Computed values

rhombohedral Cs1 La1 S1 Te1 in #160 | GGA-PBEsol | lowest optical phonon frequency at Γ (imaginary shown as negative): 52.05 1/cm | isotropic average of the lattice thermal conductivity tensor at 300 K: 1.602 W m-1 K-1 | 300 K lattice thermal conductivity (LTC) transverse to the c axis: 1.854 W m-1 K-1 | phonon thermal conductivity along the c-axis at 300 K: 1.100 W m-1 K-1 | average κ_L at 300 K (isotopically pure): 1.609 W m-1 K-1
monoclinic tungsten trifluoride (WF3) in #12, +1.6% (001) biaxial strain | rVV10 | lowest optical phonon frequency at Γ (imaginary shown as negative): 171.3 1/cm
KO4Cl in I-42m | GGA-PBEsol | lowest optical phonon frequency at Γ (imaginary shown as negative): 58.05 1/cm
tetragonal Ag1 Al2 Ru3 Ti2 in #119 | PET-MAD-S 1.6 (machine-learned potential) | lowest optical phonon frequency at Γ (imaginary shown as negative): 125.7 1/cm